compound & space group & method & share of the lattice thermal conductivity that is tunnelling between modes at 300 K by the Boltzmann equation in r2SCAN+U [%] & ratio of the best direction's lattice thermal conductivity to the worst's at 300 K by the Boltzmann equation in r2SCAN+U & lattice thermal conductivity in its worst direction at 300 K by the Boltzmann equation in r2SCAN+U [W/(m K)] & mean width of the phonons, as a share of their frequency, at 300 K by the Boltzmann equation in r2SCAN+U [%] & mean lattice thermal conductivity in r2SCAN+U at 300 K [W/(m K)] \\
\hline
CuRhO2 & P63/mmc & Boltzmann equation in r2SCAN+U & 1.48 & 1.19 & 64.07 & 0.58 & 72.2 \\